First-principles data

We ran HSE on a Bi_Hf center in baddeleyite-type HfO₂ (charge 0, spin 1/2, about C1 symmetry) (remark: this charge is never the stable one) and found that its net spin on all the Bi atoms is 0.24 electrons, its net spin on all the Hf atoms is 0.02 electrons and its net spin on all the O atoms is 0.74 electrons.
We ran r2SCAN on HSE06 geometries on the Te_Si–Bi_Si pair in Si (charge 0, spin 1/2, about C3v symmetry) (remark: probably depends on the cell's size) and found that its net spin on all the Bi atoms is 0.01 electrons, its net spin on all the Si atoms is 0.97 electrons and its net spin on all the Te atoms is 0.03 electrons.